First-principles data

We ran DFT (LDA) on ZrRhSb in F-43m and found that its computed smallest valence-to-conduction band gap at the same k-point is 2.144 eV.

When GaGe3Ti2 in Amm2, No. 38 ((001) in-plane biaxial strain of +2.4%) is calculated with HSEsol (remark: doubtful: the k-mesh, or the interpolation on it, may be too coarse), the density of states N(E) averaged over approximately E_F ± 0.2 eV is 0.247 states/eV per atom.

We ran MACE-MPA-0 (machine-learned potential) on AuBBaSe3 in C2/m, No. 12 (at p = 6 GPa) and found that its lowest Γ-point phonon frequency excluding acoustic modes (imaginary reported as negative) is 31.87 cm⁻¹.

We ran DFT (r2SCAN) on CrIr3 in Pm-3m (+0.75% biaxial strain in the (110) plane) and found that its volumetric mass density is 18.72 g/cm3, its average nearest-neighbor distance ⟨d_NN⟩ is 2.682 angstrom, its shortest Cr nearest-neighbour distance is 2.682 angstrom, its distance from Cr to its farthest first-shell neighbor is 2.711 angstrom and its (110) out-of-plane strain is -0.341 %.

When Cu4NbTi in Immm, No. 71 is calculated with hybrid DFT (HSE06), the density of states N(E) averaged over approximately E_F ± 0.4 eV is 0.350 states/eV per atom.

When CdCs2MgP2 in P-4m2, No. 115 is calculated with WC, the computed bandgap is 0.9 eV.

When In2Ga2PNAs2 in Pm is calculated with DFT (r2SCAN), the mean N NN distance is 1.966 angstrom and the mean P NN distance is 2.307 angstrom.

We ran vdW-DF-cx on Pb4SSe2Te in R3m, No. 160 and found that its volume per atom is 29 Å3/atom.

We ran MACE-MPA-0 (machine-learned potential) on C2SiTa2Zr in P6_3mc, No. 186 and found that its shear modulus (VRH average) is 129.4 GPa, its Young's modulus E in the Hill approximation is 327.6 GPa, its C11 is 395.4 GPa, its C12 is 143.6 GPa, its C13 is 170.0 GPa and its C33 is 341.2 GPa.

When Ti4Pt4Ge3Si in Amm2 is calculated with DFT (PBEsol), the harmonic average of the effective mass of holes over crystal directions is 0.671 m_0, the shear modulus (VRH average) is 66.51 GPa, the Young's modulus E in the Hill approximation is 176.5 GPa, the ν (Hill average) is 0.327 and the longitudinal wave speed c_L in a polycrystal is 5.128 km/s.

We ran hybrid DFT (HSE06) on Ir5Ni in P4/mmm and found that its computed bandgap is 0.0 eV.

We ran TPSS on AuCa2Zn3 in R-3m, No. 166 and found that its E_f is -0.4 eV/atom.